[r2SCAN meta-GGA] monoclinic HfO2 in P21/c, F on O's site next to F on O's site, charge 0, on the O site with 3 Hf at 2.04 to 2.14 Å: mean Bader charge on 2 O atoms at 4.0 Å from the defect centre = -1.33 e, net atomic charge from Bader analysis for one Hf atom 4.5 Å from the center of the defect = 2.65 e
[rev-vdW-DF2] atomic H adsorbed on Si-terminated CoSi2(111) precovered with 2.0 Co(Cp) per nm², cell cross-section 1.49 nm^2 (remark: this method missed its lab check on clean surfaces): ΔEf (vs. H2(g)) = -0.23 eV
[r2SCAN meta-GGA] Al3Ti (titanium trialuminide) in I4/mmm, no. 139, free-standing 1.93 nm thick (001) film, D022 structure, 9 atomic layers, both faces Al-terminated (remark: not checked against measurements): per-atom excess energy E_exc vs. bulk (0 K, extra atoms vs. Al metal) = 0.135 eV per atom, excess energy per unit nominal surface area at 0 K with metallic aluminum as the reference for surplus atoms = 1.34 J/m²
[PBE0-D3(BJ)/SMD//B3LYP-D4] water attack on cluster-modeled InP (In(OH)2(H2O)-PH2) with In-P bond rupture in aqueous solution, microsolvated by 4 additional waters, hydrolysis in pure water (remark: this method missed its lab check; rough, as its top isn't a saddle; the metal has fewer neighbors than in many solids, so may react far more easily than its film; the metal may hold too few waters; ωB97M-V's barriers on metals are below measured ones): ΔG‡ at 25 °C (maximum rise in G from the reactants or any prior minimum) = 116.2 kJ/mol, base-10 logarithm of the per-bond Eyring rate (s⁻¹) in neat water at 25 °C = -7.6
[LAK on r2SCAN geometries] amorphous In-Ga-Zn oxide (In:Ga:Zn = 1:3:6), O atom (bonded to 4 Zn at 1.95 to 2.01 Å), defect-free, quenched sample 1 (remark: such values missed their lab check; a learned potential made the glass): C_Q (e²qQ/h) of ¹⁷O = 1.62 MHz
[r2SCAN meta-GGA] non-crystalline In–Ga–Zn oxide with [In]:[Ga]:[Zn] = 3:1:2, O atom (bonded to 2 In and 1 Ga; 3.79 Å from the defect) at interstitial H (charge +1; as a hydroxyl; nearest metals Ga at 2.7 Å, In at 2.8 Å, In at 2.8 Å, In at 2.8 Å and Zn at 2.9 Å) (remark: not checked against measurements; a learned potential made the glass; includes a lasting rearrangement of the glass; without the cell's charged background, about 0.2 eV higher per unit of positive charge; with the core hole its sign may differ): ΔEB(O 1s, initial state) with respect to the pristine-film O average = -0.39 eV, defect-induced initial-state shift in the O 1s binding energy of the same atom = -0.06 eV
[PBEsol on r2SCAN+rVV10 geometries] vacuum-separated ZrO2 (101) slab containing 8 cation planes and constructed from the non-centrosymmetric orthorhombic structure (space group Pca2_1), polar axis along c, under -1.5% biaxial strain, 1 OH⁻ adsorbed on the positive surface and 1 H⁺ on the negative surface per 36 Å² cell (remark: not checked against measurements): surface energy per unit area (mean of both faces, relative to the equally strained crystal and free H2O at 0 K) = 1.09 J/m², energy relative to the bulk monoclinic (P21/c) phase without strain and free H2O at 0 K = 370.8 meV per cation, bulk energy difference ΔE (equally strained parent crystal minus unstrained monoclinic P21/c) = 64.1 meV per cation
[harmonic transition-state theory on r2SCAN+rVV10//rev-vdW-DF2] H-transfer step HCOOH(ad) + hfac(ad) → HCOO(ad) + hfacH(ad) on the (111) facet of Cu, Hhfac: hexafluoroacetylacetone (enol), hfac: hexafluoroacetylacetonate (remark: the same calculation in rev-vdW-DF2 missed its lab check on barriers): 200 °C forward rate constant per site at unit coverages, log10(k/s⁻¹) = 12.8, 300 °C forward rate constant per site at unit coverages, log10(k/s⁻¹) = 12.8, 400 °C forward rate constant per site at unit coverages, log10(k/s⁻¹) = 12.8, log10(k_rev/s⁻¹) at 300 °C, per site at unit coverages = 13.1
[DFT (PBEsol)] epitaxial Co film lattice-matched in plane to the bare MgO(100) substrate (remark: the same calculation in r2SCAN+rVV10 missed its lab check on wetting): wetting energy per atom for monolayer 1 (relative to unstrained bulk metal, negative if wetting is favorable) = 2.72 eV, incremental formation energy per atom of layer 2 vs. unstrained bulk metal = -0.59 eV, incremental formation energy per atom of layer 3 vs. unstrained bulk metal = 0.42 eV, Δγ = (EML/sub − E_sub − N E_bulk)/A = 4.96 J/m², energy released per atom on forming the first monolayer from free gas-phase atoms (positive if exothermic) = 3.10 eV
[r2SCAN with semicore states] amorphous InGaZnO4 quenched at 3 K/ps, In atom (bonded to 6 O at 2.10 to 2.35 Å), defect-free quenched configuration #8 (remark: such values missed their lab check, which had only other elements; a learned potential made the glass): ¹¹⁵In quadrupolar coupling constant C_Q = -236 MHz
[rev-vdW-DF2] bare Ru(0001), ordered monolayer of the carboxylic acid C13H26O2 (R-COOH → RCOO* + ½ H2, R = dodecyl), 4.54 molecules per nm², 2 per cell (remark: this kind of calculation missed its lab check; such tilts were far too large): mean chain tilt from the substrate normal = 38.5 °
[r2SCAN+rVV10] amorphous HfSiO4 network, one H2O molecule, at the transition state in the bottleneck of one simulation cell, within a ring of 7 Si and 7 O, centered 2.25 Å from the nearest atom of the unperturbed glass, shortest contact H···O 2.01 Å (remark: a learned potential made the glass; for the intact gas, which may also react with the glass; one of the path's saddles is unconfirmed, so the barrier may be too low; a lower path may be missing): net molecular charge (Bader) = 0.01 e, maximum intramolecular bond distance = 0.973 Å, maximum atomic displacement of the glass = 0.50 Å, glass-network distortion energy ΔE_dist = 0.53 eV
[PBEsol + Boltzmann transport with a constant mean free path] L12 Pt3Ga in Pm-3m, no. 221, r2SCAN-relaxed structure (remark: the same calculation in r2SCAN missed its lab check; the lattice has imaginary phonons at 295 K in one or more functionals): ordinary RH (295 K, B → 0) = 2.01 ×10⁻¹⁰ m³/C
[r2SCAN+rVV10//rev-vdW-DF2] fragmentation of adsorbed W(CH2)(CH3)5 into W(CH3)5 and CH2 adspecies on Si-terminated t-WSi2(112) (remark: the same calculation in rev-vdW-DF2 missed its lab check; the surface itself rearranges; the barrier may be far too high, as the path may not begin at the reactant's lowest pose; no saddle, as the path falls straight to the products): activation energy along the proposed path, from the adsorbed reactant = 0.16 eV
[HSE06 on r2SCAN geometries] amorphous In-Zn oxide (In:Zn = 5:1), O atom (bonded to 4 In at 2.10 to 2.29 Å), defect-free, quenched sample 1 (remark: such values missed their lab check; a learned potential made the glass): C_Q (e²qQ/h) of ¹⁷O = -2.16 MHz
[LAK on r2SCAN geometries] a-In-Zn-O (cation ratio In:Zn = 1:5), H atom (of a hydroxyl; nearest O at 1.017 and 1.58 Å; its O has Zn at 2.04 Å (which has 5 O), In at 2.14 Å (5 O), Zn at 2.14 Å (4 O)) at interstitial H (charge -1; as a hydroxyl; nearest metals Zn at 2.3 Å, Zn at 2.3 Å, In at 2.5 Å, Zn at 2.6 Å and Zn at 2.6 Å) (remark: such values missed their lab check, which had only other elements; a learned potential made the glass; it may ionize in a larger cell; metals trap two of the electrons, and in HSE06 such forms are almost never as stable as charge +1; includes a lasting rearrangement of the glass): ²H quadrupole coupling constant C_Q = 0.149 MHz, EFG asymmetry parameter η = 0.10
[TASK] oxygen vacancy (V_O) close to the interface between amorphous SiO2 and amorphous InGaZnO4 (model 2), site with 1 Si and 2 Zn neighbors in amorphous SiO2, 0.5 Å away from interface 2 (remark: one site in one model; includes a wider rearrangement of the stack; not converged with the cell's size; the same calculation in HSE06 missed its lab check): (+2/0) charge transition level above the a-InGaZnO4 VBM = 1.59 eV
[RPBE//r2SCAN+rVV10] otherwise unpassivated In0.5Ga0.5P(110) surface, reaction H* + H* → H2(g) (recombinative desorption) at two bonded surface atoms (Ga-H and P-H), periodic surface cell, 1.36 nm² (remark: not checked against measurements; one random arrangement of the alloy): ΔE_rxn (separated products) = 0.08 eV, E_rxn, adsorbed final state, no desorption = 0.14 eV, desorption energy E_des (gaseous product) = -0.06 eV
[ωB97X-D3(BJ)] gaseous InCl(NMe2)2⁻, doublet, anion of: chlorobis(dimethylamido)indium: Hirshfeld charge on In = 0.29 e, Hirshfeld charge on Cl = -0.45 e, minimum Hirshfeld fragment charge q(NMe₂) of one dimethylamido ligand = -0.43 e, highest net Hirshfeld charge of any dimethylamide ligand = -0.41 e, net Hirshfeld spin population at the In site = 0.67, net Hirshfeld spin population at the Cl site = 0.07
[B3LYP-D4/C-PCM] Si–C bond cleavage in the SiC or SiCO cluster model Si(OH)3-C(SiH3)3 by F⁻ in aqueous solution, extra explicit waters: 3, etchant: 1 M, mechanism: associative (remark: this method missed its lab check): ΔG at 25 °C from the lower to the upper of the two points defining the ωB97M-V barrier = 93.8 kJ/mol
[LAK on r2SCAN geometries] non-crystalline In–Ga–Zn oxide with [In]:[Ga]:[Zn] = 2:3:1, Ga atom (bonded to 4 O; 3.25 Å from the defect) at interstitial H (charge -1; as H on metal; nearest metals Ga at 1.8 Å, In at 2.0 Å, Ga at 2.8 Å, Ga at 3.0 Å and Ga at 3.2 Å) (remark: such values missed their lab check; a learned potential made the glass; usually not the lowest form at this charge): C_Q(⁷¹Ga) = -11.6 MHz
[r2SCAN-D4//ωB97X-D3(BJ)] negative-ion formation pathway Al(OAc) + e⁻ → OAc⁻ + Al in the gas phase (remark: not checked against measurements): thermodynamic threshold energy at 0 K = 2.11 eV
[r2SCAN meta-GGA] non-crystalline In–Ga–Zn oxide with [In]:[Ga]:[Zn] = 2:2:1, Zn atom (neighbours O at 1.94, 2.00, 2.03, 2.07 and 2.12 Å; nearest metal Ga at 2.72 Å; 3.64 Å from the defect) at interstitial H (charge 0; as H on metal; nearest metals Zn at 1.7 Å, Ga at 1.9 Å, In at 2.9 Å, Ga at 3.1 Å and In at 3.1 Å) (remark: a learned potential made the glass; the structure isn't a minimum in HSE06; this form is never the stable one in HSE06): s-like net spin within the atom's PAW radius = -0.001 electrons, p-orbital spin population in the atom's PAW sphere = -0.001 electrons, local d spin magnetization in the PAW sphere = 0.013 electrons
[rev-vdW-DF2] subsurface nitrogen occupying an interstitial position in Al-terminated Al3Ta(110), 1.4 N atoms/nm², lowest-energy site within 2.15 Å below the surface: Δr_max (host atoms) = 0.27 Å, energy cost of distorting the host lattice = 0.42 eV